Calculated properties

Within rev-vdW-DF2, one nickel atom incorporated on the silicon sublattice of CoSi at 0.6 Å below the Co/Si-terminated (100) face (remark: this method missed its lab check on pure metals) is found to have an E_seg (vs. equivalent site 4.4 Å deep, negative when this site is preferred) of -0.06 eV.